{"compound": "MgZnSe2", "space_group": "R3m", "system": "electrons", "method": "HSE06 + SOC", "Seebeck coefficient at 300 K (doping 1e+18 per cm³) [μV/K]": -264, "Seebeck coefficient at 300 K (doping 1e+19 per cm³) [μV/K]": -100, "Seebeck coefficient at 300 K (doping 1e+20 per cm³) [μV/K]": -26}
{"compound": "cubic elpasolite Cs₂NaYF₆", "system": "p-type conduction", "method": "HSE06 + SOC", "remark": "The holes are so heavy that they may hop rather than move in bands, which the calculation assumes", "Seebeck coefficient at 300 K (doping 1e+18 per cm³) [μV/K]": 798, "Seebeck coefficient at 300 K (doping 1e+19 per cm³) [μV/K]": 600, "Seebeck coefficient at 300 K (doping 1e+20 per cm³) [μV/K]": 403, "Seebeck coefficient at 300 K (doping 1e+21 per cm³) [μV/K]": 221}